Calculated properties

compound & space group & method & remark & result \\
\hline
Ba2HfSe2S2 & I4/mmm & HSE06+SOC & - & undoped Seebeck coefficient (a, 600 K) -915 μV/K; undoped Seebeck coefficient (a, 900 K) -635 μV/K; undoped Seebeck coefficient (c, 600 K) 1300 μV/K; undoped Seebeck coefficient (c, 900 K) 979 μV/K \\
CaPdBN & P4/nmm & r2SCAN+SOC & The undoped crystal's own electrons and holes change the coefficient by 10 μV/K or more up to 10²⁰ per cm³ at 300 K, up to 10²¹ at 600 K and up to 10²¹ at 900 K, and the second set's often at heavier doping and lower temperature too. Those values, of which some even have their sign reversed, hang on the overlap, and on giving electrons and holes the same relaxation time. r2SCAN can close a real gap. HSE06 gives these bands no gap & undoped Seebeck coefficient (300 K) -3 μV/K; undoped Seebeck coefficient (600 K) -8 μV/K; undoped Seebeck coefficient (900 K) -7 μV/K \\
Ta2Rh2GaSb & I-42d & r2SCAN+SOC & The undoped crystal's own electrons and holes change the coefficient by 10 μV/K or more up to 10¹⁹ per cm³ at 900 K, and the second set's often at heavier doping and lower temperature too. Those values, of which some even have their sign reversed, hang on the gap, and on giving electrons and holes the same relaxation time. HSE06 gives these bands a gap of 1.27 eV & undoped Seebeck coefficient (a, 600 K) -436 μV/K; undoped Seebeck coefficient (a, 900 K) -375 μV/K; undoped Seebeck coefficient (c, 600 K) -545 μV/K; undoped Seebeck coefficient (c, 900 K) -398 μV/K \\
Cs2Ni3Se4 & Fmmm & HSE06+SOC & - & undoped Seebeck coefficient (a, 900 K) 116 μV/K; undoped Seebeck coefficient (b, 900 K) 354 μV/K; undoped Seebeck coefficient (c, 900 K) -1227 μV/K \\